Task: estimate the r2SCAN result for Mg2CdTeSe2 in P21.
Answer: mass density 4.210 g/cm³, average distance from each atom to its closest neighbor 2.627 Å, lattice constant a 7.551 Å, b 7.111 Å, cell parameter along the c axis 7.562 Å and conventional unit-cell parameter β 119.8 °

Q: What does PBEsol give for NiMn2Co in P4/mmm (remark: not the ground state)?
A: The mass density is 9.193 g/cm³, the average distance from each atom to its closest neighbor is 2.419 Å, the lattice constant a is 3.421 Å, the cell parameter along the c axis is 3.511 Å and the mean bond length between the Mn site and its 12 nearest neighbours is 2.440 Å.